* C8H12B2N4O5 [P2_12_12, #18]: r2SCAN+rVV10 shifted to the HSE06 gap refractive index at long wavelengths 1.70, electronic permittivity 2.87, refractive index at 589 nm 1.72, birefringence at long wavelengths 0.219, birefringence at 589 nm 0.235, Abbe number 35
* CsHfPS5 [P-1]: r2SCAN+rVV10 shifted to the HSE06 gap refractive index at long wavelengths 2.20, electronic permittivity 4.84, refractive index at 589 nm 2.31, birefringence at long wavelengths 0.154, birefringence at 589 nm 0.203, Abbe number 13